r2SCAN on r2SCAN+rVV10 geometries predicts that one He atom in hydrogenated amorphous silicon carbide (SiC:H) with 42% H (modelled as Si40C44H60) (remark: not checked against measurements; the glass is a bond-switching model) has a barrier to permeation (highest point of the easiest path through the glass, relative to the free gas, median over 5 cells) of 0.62 eV and a barrier to diffusion (highest point of the easiest path through the glass, relative to the lowest site, median over 5 cells) of 0.59 eV.
r2SCAN on r2SCAN+rVV10 geometries predicts that one HCl molecule in amorphous SiO2 of low density (at one cell's bottleneck, in a ring of 9 Si and 9 O atoms, centred 2.72 Å from the nearest atom of the undisturbed glass, closest contact H to O 2.71 Å) (remark: not checked against measurements; the glass is a bond-switching model; the top is approximate, as no saddle converged) has a barrier to permeation (highest point of the easiest path through the glass, relative to the free gas) of 0.09 eV and a barrier to diffusion (highest point of the easiest path through the glass, relative to the lowest site) of 0.27 eV.
rev-vdW-DF2 on r2SCAN+rVV10 geometries gives one Kr atom in hydrogenated amorphous silicon carbon nitride (SiCN:H) with 21 at.% H (model composition Si46N32C26H28) (migration bottleneck in a single cell, within a ring of 11 Si, 5 C and 6 N, nearest atom of the unperturbed glass 1.73 Å from the center, Kr–H the shortest contact at 2.34 Å) (remark: not checked against measurements; the glass is a bond-switching model) a barrier to permeation (highest point of the easiest path through the glass, relative to the free gas) of 1.19 eV.
r2SCAN+rVV10 gives one CO molecule in BPSG with an atomic ratio B:P:Si = 3:2:14 (modeled as Si28B6P4O75) (at the diffusion bottleneck of one supercell, ring containing 5 Si, 1 B, 1 P and 7 O, centred 2.03 Å from the nearest atom of the undistorted network, closest approach C···O 2.41 Å) (remark: not checked against measurements; the glass is a bond-switching model) a barrier to permeation (highest point of the easiest path through the glass, relative to the free gas) of 0.69 eV, a barrier to diffusion (highest point of the easiest path through the glass, relative to the lowest site) of 0.94 eV and a zero-point correction to the barrier to permeation of 0.05 eV.
r2SCAN+rVV10 gives one Xe atom in H-containing amorphous SiOCN (11 at.% H, simulated as Si40O40N18C10H14) (passing through a ring of 7 Si, 2 N and 5 O at one periodic cell's bottleneck, centred 1.79 Å from the nearest atom of the undisturbed structure, closest contact 2.66 Å between Xe of the gas and O of the glass) (remark: not checked against measurements; the glass is a bond-switching model) a barrier to permeation (highest point of the easiest path through the glass, relative to the free gas) of 4.71 eV, a barrier to diffusion (highest point of the easiest path through the glass, relative to the lowest site) of 5.16 eV and a zero-point correction to the barrier to permeation of 0.02 eV.
PBE0-D3(BJ) on r2SCAN+rVV10 geometries predicts that one HF molecule in OH-containing amorphous SiO2 (OH/Si molar ratio 1/6, cell composition Si36O75H6) (remark: not checked against measurements; the glass is a bond-switching model; in some cells a lower path may be missing) has a barrier to permeation (highest point of the easiest path through the glass, relative to the free gas, median over 5 cells) of 0.09 eV and a barrier to diffusion (highest point of the easiest path through the glass, relative to the lowest site, median over 5 cells) of 0.64 eV.
r2SCAN+rVV10 gives one N2 molecule in p-OSG (SiCOH) with 2 CH3 per 3 Si (cell composition Si27C18O45H54) (closest guest–host pair N···H at 2.90 Å, in one cell's bottleneck centred 2.87 Å from the nearest atom of the glass without the guest) (remark: not checked against measurements; the glass is a bond-switching model; a lower path may be missing; the top is approximate, as no saddle converged) a barrier to permeation (highest point of the easiest path through the glass, relative to the free gas) of -0.12 eV, a barrier to diffusion (highest point of the easiest path through the glass, relative to the lowest site) of 0.06 eV and a zero-point correction to the barrier to permeation of 0.01 eV.
r2SCAN+rVV10 gives one Ar atom in glassy phosphosilicate network of composition Si32P4O74 with 0.125 P atoms per Si (at the bottleneck of one simulation cell, within a ring of 9 Si and 9 O, centered 1.56 Å from the nearest atom of the unperturbed glass, shortest contact Ar···O 2.63 Å) (remark: not checked against measurements; the glass is a bond-switching model) a barrier to permeation (highest point of the easiest path through the glass, relative to the free gas) of 1.47 eV, a barrier to diffusion (highest point of the easiest path through the glass, relative to the lowest site) of 1.77 eV and a zero-point correction to the barrier to permeation of 0.02 eV.
r2SCAN on r2SCAN+rVV10 geometries predicts that one Ne atom in amorphous TiO2 network (at the bottleneck of one simulation cell, within a ring of 5 Ti and 5 O, centered 1.34 Å from the nearest atom of the unperturbed glass, shortest contact Ne···O 2.27 Å) (remark: not checked against measurements; a learned potential made the glass; bonds of the glass change; the top is approximate, as no saddle converged) has a barrier to permeation (highest point of the easiest path through the glass, relative to the free gas) of 2.09 eV and a barrier to diffusion (highest point of the easiest path through the glass, relative to the lowest site) of 1.78 eV.
r2SCAN+rVV10 gives one NO molecule in hydrogenated amorphous carbon with 36 atomic percent hydrogen (simulated as C96H54) (bottleneck of one supercell, 21-atom C ring, centered 1.29 Å from the nearest atom of the pristine host, shortest guest–host distance 2.07 Å for O···H) (remark: not checked against measurements; the glass is a bond-switching model; the search can miss sites where the gas takes an electron or reacts) a barrier to permeation (highest point of the easiest path through the glass, relative to the free gas) of 0.90 eV, a barrier to diffusion (highest point of the easiest path through the glass, relative to the lowest site) of 1.32 eV and a zero-point correction to the barrier to permeation of 0.04 eV.
r2SCAN+rVV10 gives one H2 molecule in amorphous Si4O5N2 network (passing through a ring of 7 Si, 3 N and 4 O at one periodic cell's bottleneck, centred 2.22 Å from the nearest atom of the undisturbed structure, closest contact 2.25 Å between H of the gas and O of the glass) (remark: not checked against measurements; a learned potential made the glass) a barrier to permeation (highest point of the easiest path through the glass, relative to the free gas) of 0.24 eV, a barrier to diffusion (highest point of the easiest path through the glass, relative to the lowest site) of 0.36 eV and a zero-point correction to the barrier to permeation of 0.12 eV.
rev-vdW-DF2 on r2SCAN+rVV10 geometries predicts that one HF molecule in fluorosilicate glass (SiOF) with 7% F (modelled as Si36F8O68) (at one cell's bottleneck, in a ring of 13 Si and 13 O atoms, centred 2.34 Å from the nearest atom of the undisturbed glass, closest contact H to O 1.80 Å) (remark: not checked against measurements; the glass is a bond-switching model) has a barrier to permeation (highest point of the easiest path through the glass, relative to the free gas) of -0.10 eV and a barrier to diffusion (highest point of the easiest path through the glass, relative to the lowest site) of 0.22 eV.
rev-vdW-DF2 on r2SCAN+rVV10 geometries predicts that one H2 molecule in amorphous Al3O3N network (passing through a ring of 5 Al, 1 N and 4 O at one periodic cell's bottleneck, centred 1.87 Å from the nearest atom of the undisturbed structure, closest contact 2.02 Å between H of the gas and O of the glass) (remark: not checked against measurements; a learned potential made the glass; bonds of the glass change; for the intact gas, which may also react with the glass) has a barrier to permeation (highest point of the easiest path through the glass, relative to the free gas) of 1.70 eV and a barrier to diffusion (highest point of the easiest path through the glass, relative to the lowest site) of 1.05 eV.
r2SCAN on r2SCAN+rVV10 geometries predicts that one CO molecule in H-containing amorphous SiBCN (8 at.% H, simulated as Si28B24N54C8H10) (remark: not checked against measurements; the glass is a bond-switching model; for the intact gas, which may also react with the glass; may be too low, as a cell with no path isn't counted) has a barrier to permeation (highest point of the easiest path through the glass, relative to the free gas, median over 4 cells) of 1.23 eV.
r2SCAN+rVV10 predicts that one Ne atom in organosilicate glass (SiCOH) with one methyl group to each Si (modelled as Si22C22O33H66) (at one cell's bottleneck, centred 1.44 Å from the nearest atom of the undisturbed glass, closest contact Ne to H 2.37 Å) (remark: not checked against measurements; the glass is a bond-switching model) has a barrier to permeation (highest point of the easiest path through the glass, relative to the free gas) of 0.17 eV, a barrier to diffusion (highest point of the easiest path through the glass, relative to the lowest site) of 0.30 eV and a zero-point correction to the barrier to permeation of 0.02 eV.
r2SCAN on r2SCAN+rVV10 geometries predicts that one HF molecule in a-BN with sp² hybridization (remark: not checked against measurements; the glass is a bond-switching model; for the intact gas, which may also react with the glass; may be too low, as a cell with no path isn't counted; in some cells the gas reacts beyond the saddle) has a barrier to permeation (highest point of the easiest path through the glass, relative to the free gas, median over 2 cells) of 1.35 eV and a barrier to diffusion (highest point of the easiest path through the glass, relative to the lowest site, median over 2 cells) of 1.81 eV.
rev-vdW-DF2 on r2SCAN+rVV10 geometries gives one H2O molecule in amorphous HfSiO4 network (at the bottleneck of one simulation cell, within a ring of 7 Si and 7 O, centered 2.25 Å from the nearest atom of the unperturbed glass, shortest contact H···O 2.01 Å) (remark: not checked against measurements; a learned potential made the glass; for the intact gas, which may also react with the glass; one of the path's saddles is unconfirmed, so the barrier may be too low; a lower path may be missing) a barrier to permeation (highest point of the easiest path through the glass, relative to the free gas) of 0.15 eV and a barrier to diffusion (highest point of the easiest path through the glass, relative to the lowest site) of 1.28 eV.
r2SCAN+rVV10 predicts that one Ar atom in CH2-bridged OSG (SiCOH) with CH2 at 25% of the bridging sites (modeled as Si32C16O48H32) (migration bottleneck in a single cell, within a ring of 8 Si, 2 C and 6 O, nearest atom of the unperturbed glass 1.72 Å from the center, Ar–H the shortest contact at 2.66 Å) (remark: not checked against measurements; the glass is a bond-switching model) has a barrier to permeation (highest point of the easiest path through the glass, relative to the free gas) of 0.62 eV, a barrier to diffusion (highest point of the easiest path through the glass, relative to the lowest site) of 0.86 eV and a zero-point correction to the barrier to permeation of 0.02 eV.
rev-vdW-DF2 on r2SCAN+rVV10 geometries predicts that one Ne atom in amorphous hydrogenated silicon nitride (SiN:H) with 20 atomic percent hydrogen (simulation cell Si44N62H26) (diffusion bottleneck in one simulation cell, ring of 9 Si + 9 N, center 1.67 Å from the nearest unperturbed host atom, closest contact d(Ne–H) = 2.04 Å) (remark: not checked against measurements; the glass is a bond-switching model) has a barrier to permeation (highest point of the easiest path through the glass, relative to the free gas) of 0.67 eV and a barrier to diffusion (highest point of the easiest path through the glass, relative to the lowest site) of 0.79 eV.